First-principles data

[N12] monoclinic PbCd2ZnSe4 (Cm) (remark: doubtful: the gap is so narrow that the bands may be inverted): directional harmonic mean hole mass ⟨1/mh*⟩⁻¹ = 0.491 m0
[r2SCAN meta-GGA] tetragonal TiCoNi2 (P4/mmm), Ir dopant on a Co site, sublattice concentration 1/8: electronic DOS in a window of about ±0.4 eV centered on the Fermi energy = 0.433 states/eV per atom, spin polarization around the Fermi energy = -76.55 %, M_tot per cell = 6.686 Bohr magnetons, largest atomic spin magnetic moment = 1.135 Bohr magnetons
[r2SCAN meta-GGA] orthorhombic ScCu2Si (Cmcm), Sb dopant on a Si site, sublattice concentration 1/8: ΔE_sub = 0.41 eV
[DFT (PBEsol)] orthorhombic BeCu2GeSe4 (Amm2): electronic DOS in a window of about ±0.4 eV centered on the Fermi energy = 0.285 states/eV per atom
[PET-MAD-S 1.6 (machine-learned potential)] monoclinic Na6AsPS8 (Pm): Debye temperature derived from elastic moduli = 183.1 K
[r2SCAN meta-GGA] rhombohedral Mn2HfSnO6 (R3), Ga dopant on a Mn site (6-fold site), sublattice concentration 1/8: lattice parameter a = 5.365 Å, unit-cell edge length c = 14.29 Å, mean dopant–neighbour distance over the 6 closest atoms = 2.045 Å, lattice volume change on a per-atom basis = 0.180 %
[PET-MAD-S 1.6 (machine-learned potential)] trigonal Li2PbF6 (P-31m): lowest optical-branch frequency at the BZ center (negative for an imaginary mode) = 136.3 1/cm
[DFT (PBEsol)] monoclinic FePd3Cu (C2/m): average distance from Cu to its 12 nearest neighbors = 2.647 Å
[DFT-LDA] orthorhombic Pb2CdS3 (Imm2), (100) facet, 6.3 Å thick film: calculated band gap = 0.00 eV
[r2SCAN meta-GGA] triclinic In5GaAl3As9 (P1), near configuration: pairwise interaction energy ΔE_int (positive = repulsive) = -0.004 eV
[r2SCAN+rVV10] tetragonal RaAgSF (P4/nmm), Hg dopant on an Ag site, sublattice concentration 1/8: ΔE_sub = 1.04 eV
[DFT (PBEsol)] tetragonal PtNiCu2 (I-4m2): formation enthalpy = -0.06 eV per atom
[PET-OMat-S (machine-learned potential)] tetragonal Nb3Si2 (P4/mbm), Ni dopant on a Nb site (6-fold site), sublattice concentration 1/18: ΔE_sub = 1.51 eV
[DFT-LDA] MgCu4Sn-type MgLaNi4, Cd dopant on a Mg site, sublattice concentration 1/4: ΔE_sub = 0.07 eV
[SCAN+rVV10] monoclinic AsS2 (P21), Fe dopant on a S site (site 4 of 8), sublattice concentration 1/16: M_tot per cell = 2 Bohr magnetons, largest atomic spin magnetic moment = 2.332 Bohr magnetons
[PBEsol+D3(BJ)] keatite (SiO2) (P43212), Ga substituting for Si (site 1 of 2), 1 in 12 (remark: doubtful: it includes the strain energy of another functional's geometry): ΔE_sub = 5.95 eV
[DFT (PBEsol)] trigonal HfMoGe (P31m), neutral Ge vacancy (next to 6 Hf and 3 Mo), periodic cell with 27 atoms: electronic DOS in a window of about ±0.4 eV centered on the Fermi energy = 0.787 states/eV per atom
[rVV10] monoclinic PtTa2Te2Se4 (C2/m): electronic DOS in a window of about ±0.4 eV centered on the Fermi energy = 0.199 states/eV per atom, mixing energy relative to PtTa2Se6 and PtTa2Te6 in the C2/m structure = -6.957 meV per atom
[DFT (PBEsol)] Mn2Ga2Sn (P-3m1), (10-10) surface, 11.3 Å film: net spin moment = 0.99 Bohr magnetons per atom
[HSE06 hybrid DFT] orthorhombic YAgSe2 (P212121), (001) facet, 6.8 Å thick film: calculated band gap = 3.20 eV
[TM] orthorhombic Y2Sc6SbAs7 (Imm2) (remark: doubtful: it includes the strain energy of another functional's geometry): mixing energy relative to YSc3Sb4 and YSc3As4 in the Cmmm structure = 21.03 meV per atom
[DFT (PBEsol)] tetragonal TbIrSi3 (I4mm), Al dopant on a Si site (5-fold site), sublattice concentration 1/15: electronic DOS in a window of about ±0.4 eV centered on the Fermi energy = 1.428 states/eV per atom, spin polarization around the Fermi energy = -80.92 %, M_tot per cell = 28.92 Bohr magnetons, largest atomic spin magnetic moment = 5.821 Bohr magnetons
[DFT (PBEsol)] YZnGa3, (100) film, about 8 Å thick: lattice parameter a = 4.157 Å, b = 10.48 Å, average nearest-neighbor distance ⟨dNN⟩ = 2.624 Å, z_max − z_min of the atomic positions = 6.722 Å
[optB86b-vdW] Nb4InC2Se (P-6m2), N substituting for C, 12.5% N: electronic DOS in a window of about ±0.4 eV centered on the Fermi energy = 0.475 states/eV per atom
[DFT (PBEsol)] tetragonal BaCe2ZnS5 (I4/mcm): largest atomic spin magnetic moment = 0.892 Bohr magnetons
[DFT-LDA] monoclinic Y7ScO12 (Pm) (remark: doubtful): directional harmonic mean hole mass ⟨1/mh*⟩⁻¹ = 1.410 m0
[DFT-LDA] Ba2AgCu (R3m): electronic DOS in a window of about ±0.4 eV centered on the Fermi energy = 0.633 states/eV per atom
[HSE12] monoclinic Y2Zr2O7 (C2/m), (010) facet, 14.1 Å thick film: calculated smallest direct gap = 5.681 eV
[TPSS] monoclinic SiGe (C2), (100) facet, H-capped slab of thickness 3.5 Å: calculated band gap = 3.51 eV [expt.: Si0.5Ge0.5 (alloy, amorphous): optical gap 1.43 eV (film, hydrogenated a-Si,Ge:H, about 50 at.% Ge, magnetron sputtered, Tauc plot)]
[r2SCAN+rVV10] tetragonal RuNi6Zn (P4/mmm), neutral Ni vacancy (next to 8 Ni, 2 Ru and 2 Zn), periodic cell with 32 atoms: electronic DOS in a window of about ±0.4 eV centered on the Fermi energy = 0.766 states/eV per atom, spin polarization around the Fermi energy = -32.10 %, M_tot per cell = 20.79 Bohr magnetons, largest atomic spin magnetic moment = 1.669 Bohr magnetons
[DFT (PBEsol)] orthorhombic Mg3WN3 (Cmcm), (001) facet, 11.1 Å thick film: work function = 3.38 eV
[HISS] cubic Ru9Zn7Sb8 (Fm-3m), Mg dopant on a Zn site (8-fold site), sublattice concentration 1/7: electronic DOS in a window of about ±0.4 eV centered on the Fermi energy = 0.456 states/eV per atom